Calculated properties

1. dissociation step *Ir(CH2CHCH)(CO)3 → *Ir(CO)3 + *CH2CHCH on the (100) facet of Ir: harmonic transition-state theory on r2SCAN+rVV10//rev-vdW-DF2 (remark: the same calculation in rev-vdW-DF2 missed its lab check on barriers) log10(k_f/s⁻¹) at 200 °C 11.4, log10(k_f/s⁻¹) at 300 °C 11.6, log10(k_f/s⁻¹) at 400 °C 11.8, log10 of the backward rate constant in site⁻¹ s⁻¹ at 300 °C and unit coverages 6.7
2. the reaction N(CH3)2* → CH3NCH2* + H* on Co/Si-terminated CoSi2(110): harmonic transition-state theory on RPBE//rev-vdW-DF2 log10(k_f/s⁻¹) at 200 °C 1.3, log10(k_f/s⁻¹) at 300 °C 3.2, log10(k_f/s⁻¹) at 400 °C 4.6, log10 of the backward rate constant in site⁻¹ s⁻¹ at 300 °C and unit coverages 2.9
3. reaction Al(N(CH3)2)(Me-amd)* → Al(N(CH3)2)* + Me-amd* on Al/Cu-terminated η2-CuAl(001) (axes b < c < a), Me-amd: N,N'-dimethylacetamidinate: harmonic transition-state theory on RPBE//rev-vdW-DF2 (remark: the saddle has no imaginary mode on a rigid slab; DFT didn't follow the whole path) log10(k_f/s⁻¹) at 200 °C -1.3, log10(k_f/s⁻¹) at 300 °C 1.1, log10(k_f/s⁻¹) at 400 °C 2.7, log10 of the backward rate constant in site⁻¹ s⁻¹ at 300 °C and unit coverages -1.6
4. AlH(CH3)2_ads → Al(CH3)2_ads + H_ads on aluminum-terminated NiAl(100): harmonic transition-state theory on rev-vdW-DF2 (remark: this method missed its lab check on barriers) log10(k_f/s⁻¹) at 200 °C 9.4, log10(k_f/s⁻¹) at 300 °C 10.1, log10(k_f/s⁻¹) at 400 °C 10.6, log10 of the backward rate constant in site⁻¹ s⁻¹ at 300 °C and unit coverages 8.7, log10 of the reactive sticking coefficient at 300 °C 0.0
5. step HCOOH* → HCOO* + H* on TMM-precovered Ru(10-15) (2.2 TMM/nm²), 1.35 nm² cell, tmm: trimethylenemethane: harmonic transition-state theory on rev-vdW-DF2 (remark: this method missed its lab check on clean surfaces' barriers; the layer rearranges into a lower form than its reference; an adsorbed state may be short-lived; the layer has a lower arrangement that the search missed; the barrier may be too high, as the path starts above the reactants' lowest state; counts from the reactant's rearranged layer; the top may be too high, as its layer is in a higher form than the reactant's; the search may have missed a lower arrangement of the layer) log10(k_f/s⁻¹) at 200 °C 7.9, log10(k_f/s⁻¹) at 300 °C 8.9, log10(k_f/s⁻¹) at 400 °C 9.7
6. the reaction Rh(CH2CHCH2)3* → Rh(CH2CHCH2)2* + CH2CHCH2* on Rh(111) precovered with 3.2 CH2CHCH2 per nm², 1.57 nm² cell: harmonic transition-state theory on RPBE//rev-vdW-DF2 (remark: only an estimate, as no saddle converged; may be too fast, as any rise to the separated fragments isn't counted; the reactant is unbound in this method, so this means little) log10(k_f/s⁻¹) at 200 °C -20.3, log10(k_f/s⁻¹) at 300 °C -14.6, log10(k_f/s⁻¹) at 400 °C -10.6
7. Cl transfer from AlCpCl2* to the surface, AlCpCl2* → AlCpCl* + Cl*, on RhAl(110), Al/Rh-terminated: harmonic transition-state theory on RPBE//rev-vdW-DF2 (remark: an adsorbate's ring lies on the surface, and has nearly left its metal) log10(k_f/s⁻¹) at 200 °C 9.3, log10(k_f/s⁻¹) at 300 °C 9.8, log10(k_f/s⁻¹) at 400 °C 10.2, log10 of the backward rate constant in site⁻¹ s⁻¹ at 300 °C and unit coverages 9.0
8. the reaction Ru(chd)(CO)3* → Ru(cyclo[CH2CHCHCHCHCH])(CO)3* + H* on Al-terminated RuAl(100) precovered with 1.2 chd per nm², 1.61 nm² cell, chd: 1,3-cyclohexadiene: harmonic transition-state theory on rev-vdW-DF2 (remark: this method missed its lab check on clean surfaces' barriers; may be too fast, as any rise to the separated fragments isn't counted) log10(k_f/s⁻¹) at 200 °C 2.4, log10(k_f/s⁻¹) at 300 °C 4.4, log10(k_f/s⁻¹) at 400 °C 5.8
9. surface reaction cyclo[C(CH2CH3)(SiCl2)CHCHCHCH]* -> cyclo[C(CH2CH3)(SiCl)CHCHCHCH]* + Cl* on mixed Ni–Si-terminated NiSi(010) (cell setting with b < a < c): harmonic transition-state theory on RPBE//rev-vdW-DF2 (remark: the saddle has no imaginary mode on a rigid slab; may include a sideways shift of the top layer, which this method favours) log10(k_f/s⁻¹) at 200 °C 7.9, log10(k_f/s⁻¹) at 300 °C 8.7, log10(k_f/s⁻¹) at 400 °C 9.3, log10 of the backward rate constant in site⁻¹ s⁻¹ at 300 °C and unit coverages 7.2
10. the reaction Hf(NH2)F* → Hf(NH)F* + H* on Hf/N-terminated HfN(100): harmonic transition-state theory on rev-vdW-DF2 (remark: this method missed its lab check on barriers; the barrier may be too low, as DFT didn't follow the whole path) log10(k_f/s⁻¹) at 200 °C 5.2, log10(k_f/s⁻¹) at 300 °C 6.6, log10(k_f/s⁻¹) at 400 °C 7.5, log10 of the backward rate constant in site⁻¹ s⁻¹ at 300 °C and unit coverages 2.7
11. reaction SiH3N(CH3)2* → N(CH3)2* + SiH3* on Si-terminated PtSi(011) (axes b < a < c) precovered with 6.3 Cl per nm², 1.58 nm² surface supercell: harmonic transition-state theory on optB88-vdW//rev-vdW-DF2 (remark: the same calculation in rev-vdW-DF2 missed its lab check on clean surfaces' barriers; the surface itself rearranges; may be too fast, as any rise to the separated fragments isn't counted) log10(k_f/s⁻¹) at 200 °C -2.3, log10(k_f/s⁻¹) at 300 °C -0.2, log10(k_f/s⁻¹) at 400 °C 1.4, log10 of the reactive sticking coefficient at 300 °C, neglecting site blocking by the layer -12.7
12. (CH3)3CNH2* → CH3C(CH2)(CH3)NH2* + H* on Pt(111): harmonic transition-state theory on r2SCAN+rVV10//rev-vdW-DF2 (remark: the same calculation in rev-vdW-DF2 missed its lab check on barriers) log10(k_f/s⁻¹) at 200 °C 5.5, log10(k_f/s⁻¹) at 300 °C 6.7, log10(k_f/s⁻¹) at 400 °C 7.6, log10 of the backward rate constant in site⁻¹ s⁻¹ at 300 °C and unit coverages 4.3, log10 of the reactive sticking coefficient at 300 °C 0.0
13. Al(CH2CHCH2)I2_ads → Al(CH2CHCH2)I_ads + I_ads on aluminum-terminated Ni2Al3(10-11): harmonic transition-state theory on optB88-vdW//rev-vdW-DF2 (remark: the same calculation in rev-vdW-DF2 missed its lab check on barriers) log10(k_f/s⁻¹) at 200 °C 8.8, log10(k_f/s⁻¹) at 300 °C 9.7, log10(k_f/s⁻¹) at 400 °C 10.3, log10 of the backward rate constant in site⁻¹ s⁻¹ at 300 °C and unit coverages 6.6, log10 of the reactive sticking coefficient at 300 °C 0.0
14. reaction Al(MeCp)I* → AlI* + (MeCp)* on Al-terminated D023-ZrAl3(110): harmonic transition-state theory on rev-vdW-DF2 (remark: this method missed its lab check on barriers) log10(k_f/s⁻¹) at 200 °C 7.8, log10(k_f/s⁻¹) at 300 °C 8.6, log10(k_f/s⁻¹) at 400 °C 9.2, log10 of the backward rate constant in site⁻¹ s⁻¹ at 300 °C and unit coverages 10.6
15. cleavage of SiH3Cl* into SiH3* + Cl* on a tetragonal MoSi2(112) slab terminated by Si and pre-covered by 9.7 CO per nm², 1.24 nm² surface supercell: harmonic transition-state theory on RPBE//rev-vdW-DF2 (remark: the surface itself rearranges; the layer rearranges into a lower form than its reference; an adsorbed state may be short-lived; the layer has a lower arrangement that the search missed; counts from the reactant's rearranged layer; the top may be too high, as its layer is in a higher form than the reactant's; may include a further rebuilding of the surface; only an estimate, as no saddle converged; the reactant is unbound in this method, so this means little) log10(k_f/s⁻¹) at 200 °C -17.1, log10(k_f/s⁻¹) at 300 °C -12.2, log10(k_f/s⁻¹) at 400 °C -8.7
16. the reaction (CH3)3CNH2* → (CH3)3CNH* + H* on Mo(110) precovered with 2.3 (EtCp) per nm², 1.75 nm² cell: harmonic transition-state theory on r2SCAN+rVV10//rev-vdW-DF2 (remark: the same calculation in rev-vdW-DF2 missed its lab check on clean surfaces' barriers; may be too fast, as any rise to the separated fragments isn't counted) log10(k_f/s⁻¹) at 200 °C 6.2, log10(k_f/s⁻¹) at 300 °C 7.3, log10(k_f/s⁻¹) at 400 °C 8.1